{"formula": "monoclinic NaAgUS3", "sg": "P21/m", "xc": "r2SCAN", "band centre from the Fermi level (filled shells, S 3p) [eV]": -3.36}
{"formula": "Sr2YbSbO6", "sg": "P21/c", "xc": "r2SCAN", "electron effective mass [m_e]": 32.00}